Simulation summary

Formula & Symmetry & System & Method & Cell spin magnetic moment [μB] & Highest spin magnetic moment among all atomic sites [μB] \\
\hline
orthorhombic LaYO3 & Pnma & Ta substituting for Y, 1 in 8 & DFT (PBEsol) & 2 & 0.627 \\